An H on metal at an O vacancy holding one H (charge -1; with two electrons trapped on metals) in low-density non-crystalline InGaZnO4 (mass density 4.75 g/cm³) was studied in r²SCAN (remark: such values missed their lab check, which had only other elements; a learned potential made the glass; some sites may ionize in a larger cell; some sites aren't minima in HSE06; some sites include a lasting rearrangement of the glass; most sites are probably less stable than at charge +1), where its size of the quadrupole coupling C_Q of ²H (mean over 24 sites) equals 0.071 MHz, its size of the quadrupole coupling C_Q of ²H (lowest of 24 sites) equals 0.045 MHz, its size of the quadrupole coupling C_Q of ²H (highest of 24 sites) equals 0.098 MHz, its scatter (1σ) of the size of the quadrupole coupling C_Q of ²H (over 24 sites) equals 0.013 MHz, its size of the quadrupole coupling C_Q of ²H (mean over the 5 sites where it's bonded to 1 Ga) equals 0.074 MHz and its size of the quadrupole coupling C_Q of ²H (mean over the 6 sites where it's bonded to 1 Ga and 1 Zn) equals 0.077 MHz.